First-principles data

| Crystal | Case | Functional | Remark | ε(+1/0) − E$_{VBM}$ (monoclinic ZrO$_{2}$) [eV] |
|---|---|---|---|---|
| an O vacancy near the interface of monoclinic ZrO2(001) on amorphous SiO2 | 6.2 Å into the amorphous SiO2 from interface 2, at a site bonded to 2 Si | HISS | one site in one model; a metastable level in HSE06; includes a wider rearrangement of the stack; the same calculation in HSE06 missed its lab check | 2.90 |